First-principles data

Within r2SCAN meta-GGA, Mn3Pt (P-4m2) is found to have a shear modulus μ of 62 GPa and a modulus of elasticity in tension of 159 GPa. Cs<sub>2</sub>In<sub>7</sub>Sb (P-4m2) was studied in r²SCAN+rVV10, where its shear modulus μ equals 13 GPa and its modulus of elasticity in tension equals 34 GPa. RbIO4 (I41/a) was studied in r2SCAN meta-GGA, where its shear modulus μ equals 11 GPa and its modulus of elasticity in tension equals 28 GPa. Ti<sub>5</sub>Os (Cmmm) was studied in r2SCAN meta-GGA, where its shear modulus μ equals 70 GPa and its modulus of elasticity in tension equals 182 GPa. BaZn(SeO<sub>3</sub>)<sub>2</sub> (P2<sub>1</sub>/c) was studied in r2SCAN meta-GGA, where its shear modulus μ equals 18 GPa and its modulus of elasticity in tension equals 45 GPa. Rh<sub>5</sub>GeSi<sub>2</sub> (P2/m) was studied in r2SCAN meta-GGA, where its shear modulus μ equals 74 GPa and its modulus of elasticity in tension equals 197 GPa. Tc<sub>3</sub>Ni (P6<sub>3</sub>/mmc) was studied in r2SCAN meta-GGA, where its shear modulus μ equals 162 GPa and its modulus of elasticity in tension equals 414 GPa. BaBi<sub>4</sub>O<sub>9</sub> (Cmc2<sub>1</sub>) was studied in r2SCAN meta-GGA, where its shear modulus μ equals 44 GPa and its modulus of elasticity in tension equals 104 GPa. Within r2SCAN meta-GGA, MgZrIn (Amm2) is found to have a shear modulus μ of 52 GPa and a modulus of elasticity in tension of 129 GPa. Sc<sub>4</sub>GeTe<sub>3</sub> (P6<sub>3</sub>/mmc) was studied in r2SCAN meta-GGA, where its shear modulus μ equals 43 GPa and its modulus of elasticity in tension equals 108 GPa. Within r2SCAN meta-GGA, NaAg23S8F8 (P1) is found to have a shear modulus μ of 9 GPa and a modulus of elasticity in tension of 25 GPa. Within r2SCAN meta-GGA, ScHf5N3 (C2/m) is found to have a shear modulus μ of 95 GPa and a modulus of elasticity in tension of 244 GPa.